Simulation summary

formula, space group, case, theory, lattice constant a [Å], lattice constant c [Å], density [g/cm³], mean distance to the nearest neighbour [Å], shortest distance from B to its first shell of neighbours [Å], longest distance from B to its first shell of neighbours [Å]
AlBN2, P3m1, at 3 GPa, PBE+D3(BJ), 2.680, 19.82, 2.658, 1.682, 1.547, 1.582